Crystal  Space group  Theory  Remark  Conduction-band effective mass [m0]
hafnium zirconium titanium oxide (HfZrTi<sub>2</sub>O<sub>8</sub>)  No. 6  DFT-PBE  doubtful  1.68
Hf<sub>2</sub>ZrGeSi<sub>2</sub>N<sub>8</sub>  No. 5  AM05  -  0.63